Task: estimate the PBE+D3(BJ) result for an isolated sheet of antimony phosphate (SbPO4) (P2_1/m) (layer count 1).
Answer: CBM effective mass 1.74 m_0

Task: estimate the DFT-PBE result for K3TlCl4 (Pm-3m).
Answer: CBM effective mass 0.52 m_0